Crystal  Space group  Theory  Result
triclinic MoNb6Ta2  P-1  r2SCAN meta-GGA  formation energy -0.02 eV per atom
monoclinic BaF2O5TeW  P21/c  r2SCAN meta-GGA  average Bader volume per Ba atom 24.2 Å3; average Bader volume per W atom 9.0 Å3; average Bader volume per Te atom 17.1 Å3; average Bader volume per O atom 14.8 Å3; average Bader volume per F atom 14.2 Å3